Computed values

compound & system & method & remark & VBM depth below vacuum [eV] \\
\hline
MoSeTe & sheet & DFT (PBE) & - & 5.02 \\
BAs & two-dimensional crystal & HSE06 hybrid DFT & - & 5.18 \\
Sn$_{2}$SbPCl$_{2}$ & two-dimensional crystal & HSE06@PBE & doubtful & 5.50 \\
InGaSe$_{2}$ & two-dimensional crystal & DFT (PBEsol) & doubtful & 5.88 \\
ZrSe2 & sheet & DFT (PBE) & - & 5.69 \\
RuBr$_{3}$ & two-dimensional crystal & HSEsol & - & 6.47 \\
CdSnCl$_{4}$ & two-dimensional crystal & r2SCAN meta-GGA & - & 7.05 \\
SrBi2Te4 & sheet & HSE06@PBE & - & 5.88 \\
Hf$_{3}$ZrSe$_{8}$ & two-dimensional crystal, +1.5% biaxial strain in its plane & r2SCAN meta-GGA & - & 6.10 \\
Sb$_{2}$Te$_{3}$ & two-dimensional crystal & r2SCAN meta-GGA & - & 5.18 \\
HfSn$_{2}$Se$_{6}$ & two-dimensional crystal, +1.5% biaxial strain in its plane & PW91 & - & 5.97 \\
WMoS$_{2}$Te$_{2}$ & two-dimensional crystal, +3% biaxial strain in its plane & vdW-DF-cx & - & 5.14 \\
Sc$_{2}$Ge$_{2}$S$_{5}$ & two-dimensional crystal & DFT-LDA & - & 6.04 \\
TiSSe & two-dimensional crystal, on the lattice of SnSSe & HSE06+SOC & doubtful & 6.18 \\
BiSb3S6 & sheet & DFT-LDA & doubtful & 5.64 \\
In$_{4}$Se$_{3}$S & two-dimensional crystal, +0.8% biaxial strain in its plane & r2SCAN meta-GGA & doubtful & 6.22 \\
GeSSe & two-dimensional crystal, on the lattice of SnSSe & HSE03 & doubtful & 7.07 \\
InS & sheet & DFT-LDA & - & 6.57 \\
MgI$_{2}$ & two-dimensional crystal, +1.6% uniaxial strain in its plane, at right angles to a shortest lattice vector, other dimensions held & vdW-DF-cx & - & 6.28 \\
Mo3SSe3Te2 & sheet, +1% biaxial strain in its plane & DFT-LDA & doubtful & 5.41 \\
P$_{2}$O$_{3}$ & two-dimensional crystal & HSE06 hybrid DFT & - & 7.20 \\
HfO$_{2}$ & two-dimensional crystal & DFT (PBE) & - & 7.88 \\
PbI$_{2}$ & two-dimensional crystal & vdW-DF-cx & - & 6.15 \\
Bi$_{2}$Se$_{3}$ & two-dimensional crystal & DFT (PBE) & - & 6.00 \\
InGaSSe & two-dimensional crystal & HSE06 hybrid DFT & doubtful & 6.84 \\
Sb$_{2}$Se$_{3}$ & two-dimensional crystal & DFT (PBE) & - & 5.48 \\
SnTe & sheet, +1.5% uniaxial strain in its plane, at right angles to a shortest lattice vector, other dimensions held & HSE06@PBE & doubtful: the k-points may have missed a band edge, or a crossing of bands & 4.10 \\
PbHgSe$_{2}$ & two-dimensional crystal, +0.75% biaxial strain in its plane & DFT-LDA & - & 5.84 \\
MoO3 & sheet & DFT (PBE) & - & 8.19 \\
CrCl$_{3}$ & two-dimensional crystal, on the lattice of CrBr3 & DFT-LDA & - & 6.88 \\
In$_{2}$GaAl$_{3}$S$_{9}$ & two-dimensional crystal & DFT (PBEsol) & doubtful & 7.14 \\
Sb3GaSe4Te2 & sheet & DFT (PBE) & doubtful: the k-points may have missed a band edge, or a crossing of bands & 5.09 \\